Simulation summary

crystal & space group & functional & result \\
\hline
Li$_{6}$CdF$_{12}$ & R$\bar{3}$ & r2SCAN & nearest neighbours (Li–F) 1.97 Å; nearest neighbours (Cd–F) 2.16 Å \\
Co$_{3}$O$_{5}$F & P2/m & HSE06 & sizes of the largest moments within atomic spheres (Co) 0.81 μB; sizes of the largest moments within atomic spheres (O) 0.45 μB \\
Mg$_{3}$Zn$_{6}$Ga$_{5}$ & Pmmn & r2SCAN & states at the Fermi level per eV per atom of its element (Zn 3d) 0.009; states at the Fermi level per eV per atom of its element (Ga 4s) 0.050; states at the Fermi level per eV per atom of its element (Ga 4p) 0.28 \\
CrNi2Pd & P4/mmm & r2SCAN & reflectance (450 nm) 64 %; reflectance (550 nm) 68 %; reflectance (633 nm) 68 %; reflectance (650 nm) 68 % \\
BaZnGe & P$\bar{6}$m2 & HSE06 & calculated band gap 0.00 eV \\
KZrPS$_{5}$ & C2/m & r2SCAN+rVV10 & mean Bader basin volume (K) 22.9 Å³; mean Bader basin volume (Zr) 12.7 Å³; mean Bader basin volume (P) 10.1 Å³; mean Bader basin volume (S) 32.4 Å³ \\
HfVF$_{6}$ & Fm$\bar{3}$m & GW (G₀W₀@r2SCAN) & calculated band gap 4.81 eV \\
Nb$_{6}$MoPt & I4/mmm & r2SCAN & absorption of a small sphere in water (400 to 700 nm) 11 μm²/μm³; absorption of a small sphere in water (700 to 1350 nm) 3.0 μm²/μm³ \\